DFT results

Compound & Method & Remark & Rate per path of exchange with a surface atom (25 °C) [s⁻¹] & Rate per path of exchange with a surface atom (100 °C) [s⁻¹] & Rate per path of exchange with a surface atom (250 °C) [s⁻¹] & Rate per path of exchange with a surface atom (400 °C) [s⁻¹] \\
\hline
isolated Ta_ad on Cu(110) (biaxial tension, ε = 3%) & transition-state theory on PBEsol with r²SCAN+rVV10's prefactor & not checked against measurements; the adatom is metastable, as it's lower once it enters or rearranges the surface; the prefactor is assumed, and may be tenfold off; only a scale, as the barrier is under 3 kT & 1.1e+11 & 2e+11 & 3.9e+11 & 5.6e+11 \\
single chromium atom on the (110) face of aluminum & transition-state theory on r²SCAN+rVV10 & this method missed its lab check on barriers; the adatom is metastable, as it's lower once it enters or rearranges the surface; the prefactor is assumed, and may be tenfold off & 2.3e+07 & 2.5e+08 & 3.8e+09 & 1.7e+10 \\
single cobalt atom on the (100) face of platinum & transition-state theory on r²SCAN+rVV10 & this method missed its lab check on barriers; the prefactor is assumed, and may be tenfold off & 11 & 2300 & 1.1e+06 & 3.3e+07 \\